Simulation summary

* wurtzite Al0.67Sc0.33N with Si on 4.17% of the cation sites and C on 4.17% of the anion sites, stress-free, one quasi-random Al30Sc16Si2C2N46 cell, single domain: DFT-PBEsol (remark: the same calculation in r2SCAN+rVV10 missed its lab check) piezoelectric tensor component d33 25.7 pm/V, piezoelectric tensor component d31 -9.1 pm/V, piezoelectric tensor component d15 -2.5 pm/V, d33,f of a substrate-clamped film along the c axis 13.63 pm/V
* wurtzite GaN alloyed with La at 33.3% of the cation sites, cell and ions relaxed to zero stress, one Ga32La16N48 SQS cell, single ferroelectric domain: DFT (r2SCAN) (remark: the same calculation in r2SCAN+rVV10 missed its lab check) piezoelectric tensor component d33 11.8 pm/V, piezoelectric tensor component d31 -7.7 pm/V, piezoelectric tensor component d15 -18.9 pm/V, d33,f of a substrate-clamped film along the c axis 4.57 pm/V
* wz-AlN:Mg,Si with 8.33% Mg and 8.33% Si as percentages of all cation sites, cell and ions relaxed to zero stress, one Al40Mg4Si4N48 SQS cell, single ferroelectric domain: DFT (LDA) (remark: the same calculation in r2SCAN+rVV10 missed its lab check) piezoelectric tensor component d33 6.4 pm/V, piezoelectric tensor component d31 -2.6 pm/V, piezoelectric tensor component d15 -3.3 pm/V, d33,f of a substrate-clamped film along the c axis 4.68 pm/V
* wurtzite ZnO with Ga on 8.33% of the cation sites and compensating vacancies on 4.17% of the cation sites, stress-free, one quasi-random Zn42Ga4O48 cell, single domain: hybrid DFT (HSE06) (remark: the same calculation in r2SCAN+rVV10 missed its lab check) piezoelectric tensor component d33 10.7 pm/V, piezoelectric tensor component d31 -5.0 pm/V, piezoelectric tensor component d15 -9.8 pm/V, d33,f of a substrate-clamped film along the c axis 6.00 pm/V
* wurtzite GaN alloyed with In at 50% of the cation sites, cell and ions relaxed to zero stress, one Ga24In24N48 SQS cell, single ferroelectric domain: DFT (LDA) (remark: the same calculation in r2SCAN+rVV10 missed its lab check) piezoelectric tensor component d33 5.3 pm/V, piezoelectric tensor component d31 -2.7 pm/V, piezoelectric tensor component d15 -5.7 pm/V, d33,f of a substrate-clamped film along the c axis 3.52 pm/V
* Be-doped polar orthorhombic ZrO2 (Pca2₁) with Be on 6.25% of cation sites and charge-compensating vacancies on 3.12% of O sites, 0 GPa, Zr30Be2O62 quasirandom supercell, single configuration, single domain, 1-axis on the long axis, 3-axis on the polarization vector as defined from cubic fluorite: r²SCAN+rVV10 (remark: not checked against measurements) piezoelectric tensor component d33 -1.3 pm/V, piezoelectric tensor component d31 -2.0 pm/V, piezoelectric tensor component d32 -2.5 pm/V, piezoelectric tensor component d15 -2.2 pm/V, piezoelectric tensor component d24 8.1 pm/V, d33,f of a substrate-clamped film along the c axis -2.72 pm/V
* wz-GaN:Ca,Zr with 4.17% Ca and 4.17% Zr as percentages of all cation sites, cell and ions relaxed to zero stress, one Ga44Ca2Zr2N48 SQS cell, single ferroelectric domain: r²SCAN+rVV10 (remark: this method missed its lab check) piezoelectric tensor component d33 4.2 pm/V, piezoelectric tensor component d31 -2.0 pm/V, piezoelectric tensor component d15 -3.7 pm/V, d33,f of a substrate-clamped film along the c axis 3.00 pm/V
* polar orthorhombic (Pca21) Hf0.5Zr0.5O2 with Gd on 3.12% of the cation sites and F on 1.56% of the anion sites, stress-free, one quasi-random Zr16Hf15GdO63F cell, single domain, axis 1 the long one and 3 along the polarization as counted from fluorite: DFT-PBEsol (remark: not checked against measurements) piezoelectric tensor component d33 -2.3 pm/V, piezoelectric tensor component d31 -2.4 pm/V, piezoelectric tensor component d32 -2.4 pm/V, piezoelectric tensor component d15 -2.8 pm/V, piezoelectric tensor component d24 8.6 pm/V, d33,f of a substrate-clamped film along the c axis -3.90 pm/V
* wurtzite GaN with Mg on 25% of the cation sites and Ta on 12.5% of the cation sites, stress-free, one quasi-random Ga30Mg12Ta6N48 cell, single domain: DFT (LDA) (remark: the same calculation in r2SCAN+rVV10 missed its lab check) piezoelectric tensor component d33 7.8 pm/V, piezoelectric tensor component d31 -3.1 pm/V, piezoelectric tensor component d15 -3.8 pm/V, d33,f of a substrate-clamped film along the c axis 5.22 pm/V
* wurtzite GaN alloyed with Sc at 45.8% of the cation sites, cell and ions relaxed to zero stress, one Ga26Sc22N48 SQS cell, single ferroelectric domain: DFT (r2SCAN) (remark: the same calculation in r2SCAN+rVV10 missed its lab check) piezoelectric tensor component d33 22.1 pm/V, piezoelectric tensor component d31 -8.1 pm/V, piezoelectric tensor component d15 -2.6 pm/V, d33,f of a substrate-clamped film along the c axis 11.16 pm/V
* Fe-doped polar orthorhombic Hf0.5Zr0.5O2 (Pca2₁) with Fe on 6.25% of cation sites and charge-compensating vacancies on 1.56% of O sites, 0 GPa, Hf15Zr15Fe2O63 quasirandom supercell, single configuration, single domain, 1-axis on the long axis, 3-axis on the polarization vector as defined from cubic fluorite: DFT-PBEsol (remark: not checked against measurements) piezoelectric tensor component d33 -2.6 pm/V, piezoelectric tensor component d31 -5.3 pm/V, piezoelectric tensor component d32 -2.9 pm/V, piezoelectric tensor component d15 -4.4 pm/V, piezoelectric tensor component d24 8.9 pm/V, d33,f of a substrate-clamped film along the c axis -4.88 pm/V
* wurtzite Al0.75Sc0.25N doped with Zn on 6.25% of cation sites and charge-compensated by vacancies on 2.08% of the N sites, cell and ions relaxed to zero stress, one Al33Sc12Zn3N47 SQS cell, single ferroelectric domain: DFT (LDA) (remark: the same calculation in r2SCAN+rVV10 missed its lab check) piezoelectric tensor component d33 17.3 pm/V, piezoelectric tensor component d31 -6.4 pm/V, piezoelectric tensor component d15 -3.6 pm/V, d33,f of a substrate-clamped film along the c axis 10.04 pm/V
* polar orthorhombic (Pca21) Hf0.5Zr0.5O2 with La on 3.12% of the cation sites, Y on 3.12% of the cation sites and compensating vacancies on 1.56% of the O sites, stress-free, one quasi-random Hf15Zr15LaYO63 cell, single domain, axis 1 the long one and 3 along the polarization as counted from fluorite: hybrid DFT (HSE06) (remark: not checked against measurements) piezoelectric tensor component d33 -1.8 pm/V, piezoelectric tensor component d31 -3.4 pm/V, piezoelectric tensor component d32 -2.5 pm/V, piezoelectric tensor component d15 -3.7 pm/V, piezoelectric tensor component d24 6.1 pm/V, d33,f of a substrate-clamped film along the c axis -3.56 pm/V
* Pb-doped polar orthorhombic HfO2 (Pca2₁) with Pb on 9.38% of cation sites and charge-compensating vacancies on 4.69% of O sites, 0 GPa, Hf29Pb3O61 quasirandom supercell, single configuration, single domain, 1-axis on the long axis, 3-axis on the polarization vector as defined from cubic fluorite: DFT (LDA) (remark: not checked against measurements) piezoelectric tensor component d33 -2.7 pm/V, piezoelectric tensor component d31 -2.1 pm/V, piezoelectric tensor component d32 -4.7 pm/V, piezoelectric tensor component d15 -2.5 pm/V, piezoelectric tensor component d24 7.4 pm/V, d33,f of a substrate-clamped film along the c axis -4.76 pm/V
* wz-GaN:Mg,Mo with 25% Mg and 8.33% Mo as percentages of all cation sites, cell and ions relaxed to zero stress, one Ga32Mg12Mo4N48 SQS cell, single ferroelectric domain: DFT (r2SCAN) (remark: the same calculation in r2SCAN+rVV10 missed its lab check; the gap is narrow, which makes responses unsure) piezoelectric tensor component d33 4.9 pm/V, piezoelectric tensor component d31 -2.0 pm/V, piezoelectric tensor component d15 -3.0 pm/V, d33,f of a substrate-clamped film along the c axis 3.57 pm/V
* polar o-ZrO2 co-doped on the cation sublattice with Lu (3.12%) and Ta (3.12%), 0 GPa, Zr30LuTaO64 quasirandom supercell, single configuration, single domain, 1-axis on the long axis, 3-axis on the polarization vector as defined from cubic fluorite: hybrid DFT (HSE06) (remark: not checked against measurements) piezoelectric tensor component d33 -1.6 pm/V, piezoelectric tensor component d31 -4.8 pm/V, piezoelectric tensor component d32 -2.4 pm/V, piezoelectric tensor component d15 -4.1 pm/V, piezoelectric tensor component d24 7.3 pm/V, d33,f of a substrate-clamped film along the c axis -3.62 pm/V
* wurtzite polymorph of ZnO missing 6.25% of its lattice oxygen with the resulting vacancies uncompensated, Zn48O45 periodic cell, no epitaxial constraint, relaxed lattice, free of domain walls: hybrid DFT (HSE06) (remark: not checked against measurements; may be wrong, to judge by measurements) piezoelectric tensor component d33 8.5 pm/V, piezoelectric tensor component d31 -4.0 pm/V, piezoelectric tensor component d15 -7.4 pm/V, d33,f of a substrate-clamped film along the c axis 5.02 pm/V
* La-doped wurtzite AlN (8.33% of cations replaced), dopants in full columns along [0001], Al44La4N48 periodic cell, no epitaxial constraint, relaxed lattice, free of domain walls: DFT (LDA) (remark: the same calculation in r2SCAN+rVV10 missed its lab check) piezoelectric tensor component d33 4.2 pm/V, piezoelectric tensor component d31 -2.1 pm/V, piezoelectric tensor component d15 -5.9 pm/V, d33,f of a substrate-clamped film along the c axis 3.11 pm/V
* w-Al0.67Sc0.33N with 12.5% Si and 4.17% compensating vacancies on the cation sublattice, cell and ions relaxed to zero stress, one Al24Sc16Si6N48 SQS cell, single ferroelectric domain: DFT (r2SCAN) (remark: the same calculation in r2SCAN+rVV10 missed its lab check) piezoelectric tensor component d33 14.4 pm/V, piezoelectric tensor component d31 -5.1 pm/V, piezoelectric tensor component d15 -2.8 pm/V, d33,f of a substrate-clamped film along the c axis 9.29 pm/V
* wurtzite AlN with Mg on 4.17% of the cation sites and Ge on 4.17% of the cation sites, stress-free, one quasi-random Al44Mg2Ge2N48 cell, single domain: hybrid DFT (HSE06) (remark: the same calculation in r2SCAN+rVV10 missed its lab check) piezoelectric tensor component d33 5.3 pm/V, piezoelectric tensor component d31 -2.2 pm/V, piezoelectric tensor component d15 -2.7 pm/V, d33,f of a substrate-clamped film along the c axis 4.03 pm/V
* polar orthorhombic HfO2 (space group 29) with a cation-site Ti fraction of 6.25%, 0 GPa, Hf30Ti2O64 quasirandom supercell, single configuration, single domain, 1-axis on the long axis, 3-axis on the polarization vector as defined from cubic fluorite: DFT-PBEsol (remark: not checked against measurements) piezoelectric tensor component d33 -2.0 pm/V, piezoelectric tensor component d31 -4.4 pm/V, piezoelectric tensor component d32 -2.1 pm/V, piezoelectric tensor component d15 -4.4 pm/V, piezoelectric tensor component d24 7.9 pm/V, d33,f of a substrate-clamped film along the c axis -3.88 pm/V
* polar o-ZrO2 co-doped on the cation sublattice with Mg (3.12%) and Nb (6.25%), 0 GPa, Zr29Nb2MgO64 quasirandom supercell, single configuration, single domain, 1-axis on the long axis, 3-axis on the polarization vector as defined from cubic fluorite: DFT (LDA) (remark: not checked against measurements) piezoelectric tensor component d33 -3.5 pm/V, piezoelectric tensor component d31 -1.3 pm/V, piezoelectric tensor component d32 -2.9 pm/V, piezoelectric tensor component d15 -2.3 pm/V, piezoelectric tensor component d24 9.5 pm/V, d33,f of a substrate-clamped film along the c axis -4.90 pm/V
* polar o-phase HfO2:Ce (12.5% of cations) with the Ce atoms clustered on neighbouring sites, zero external stress, Hf28Ce4O64 periodic cell, one domain, index 1 for the long axis and 3 for the polar axis, pointing along P relative to fluorite: hybrid DFT (HSE06) (remark: not checked against measurements) piezoelectric tensor component d33 -1.9 pm/V, piezoelectric tensor component d31 -4.2 pm/V, piezoelectric tensor component d32 -1.4 pm/V, piezoelectric tensor component d15 -3.4 pm/V, piezoelectric tensor component d24 5.6 pm/V, d33,f of a substrate-clamped film along the c axis -3.53 pm/V
* wz-GaN:Li,Zr with 4.17% Li and 8.33% Zr as percentages of all cation sites, cell and ions relaxed to zero stress, one Ga42Zr4Li2N48 SQS cell, single ferroelectric domain: r²SCAN+rVV10 (remark: this method missed its lab check) piezoelectric tensor component d33 4.7 pm/V, piezoelectric tensor component d31 -2.2 pm/V, piezoelectric tensor component d15 -3.6 pm/V, d33,f of a substrate-clamped film along the c axis 3.29 pm/V
* wurtzite ZnO with Cd on 16.7% of the cation sites, stress-free, one quasi-random Zn40Cd8O48 cell, single domain: DFT (r2SCAN) (remark: the same calculation in r2SCAN+rVV10 missed its lab check) piezoelectric tensor component d33 15.0 pm/V, piezoelectric tensor component d31 -7.3 pm/V, piezoelectric tensor component d15 -15.2 pm/V, d33,f of a substrate-clamped film along the c axis 6.85 pm/V
* wz-GaN:Be,Si with 12.5% Be and 12.5% Si as percentages of all cation sites, cell and ions relaxed to zero stress, one Ga36Be6Si6N48 SQS cell, single ferroelectric domain: hybrid DFT (HSE06) (remark: the same calculation in r2SCAN+rVV10 missed its lab check) piezoelectric tensor component d33 1.7 pm/V, piezoelectric tensor component d31 -1.0 pm/V, piezoelectric tensor component d15 -2.2 pm/V, d33,f of a substrate-clamped film along the c axis 1.22 pm/V
* wurtzite Al0.67Sc0.33N alloyed with Gd at 2.08% of the cation sites, cell and ions relaxed to zero stress, one Al31Sc16GdN48 SQS cell, single ferroelectric domain: hybrid DFT (HSE06) (remark: the same calculation in r2SCAN+rVV10 missed its lab check) piezoelectric tensor component d33 23.4 pm/V, piezoelectric tensor component d31 -8.5 pm/V, piezoelectric tensor component d15 -2.4 pm/V, d33,f of a substrate-clamped film along the c axis 12.42 pm/V
* wz-AlN:Mg,W with 12.5% Mg and 4.17% W as percentages of all cation sites, cell and ions relaxed to zero stress, one Al40Mg6W2N48 SQS cell, single ferroelectric domain: r²SCAN+rVV10 (remark: this method missed its lab check) piezoelectric tensor component d33 8.7 pm/V, piezoelectric tensor component d31 -3.2 pm/V, piezoelectric tensor component d15 -2.5 pm/V, d33,f of a substrate-clamped film along the c axis 6.32 pm/V
* w-GaN with 6.25% Ge and 2.08% compensating vacancies on the cation sublattice, cell and ions relaxed to zero stress, one Ga44Ge3N48 SQS cell, single ferroelectric domain: r²SCAN+rVV10 (remark: this method missed its lab check) piezoelectric tensor component d33 2.8 pm/V, piezoelectric tensor component d31 -1.4 pm/V, piezoelectric tensor component d15 -3.3 pm/V, d33,f of a substrate-clamped film along the c axis 2.09 pm/V
* polar orthorhombic (Pca21) HfO2 with Ce on 18.8% of the cation sites, stress-free, one quasi-random Hf26Ce6O64 cell, single domain, axis 1 the long one and 3 along the polarization as counted from fluorite: DFT (LDA) (remark: not checked against measurements) piezoelectric tensor component d33 -2.9 pm/V, piezoelectric tensor component d31 -0.1 pm/V, piezoelectric tensor component d32 -1.6 pm/V, piezoelectric tensor component d15 0.0 pm/V, piezoelectric tensor component d24 8.8 pm/V, d33,f of a substrate-clamped film along the c axis -3.56 pm/V
* wz-GaN:Ca,Si with 12.5% Ca and 12.5% Si as percentages of all cation sites, cell and ions relaxed to zero stress, one Ga36Ca6Si6N48 SQS cell, single ferroelectric domain: r²SCAN+rVV10 (remark: this method missed its lab check) piezoelectric tensor component d33 3.9 pm/V, piezoelectric tensor component d31 -1.8 pm/V, piezoelectric tensor component d15 -4.2 pm/V, d33,f of a substrate-clamped film along the c axis 2.70 pm/V
* wurtzite GaN with Sc on 25% of the cation sites, with the dopants filling adjacent basal planes in turn, stress-free, Ga36Sc12N48 cell, single domain: r²SCAN+rVV10 (remark: this method missed its lab check) piezoelectric tensor component d33 3.7 pm/V, piezoelectric tensor component d31 -1.7 pm/V, piezoelectric tensor component d15 -7.9 pm/V, d33,f of a substrate-clamped film along the c axis 2.54 pm/V